DFT results

We ran r²SCAN on the (001) facet of Ti₈O₁₅ [C2/m, #12] and found that its ionization energy is 5.09 eV.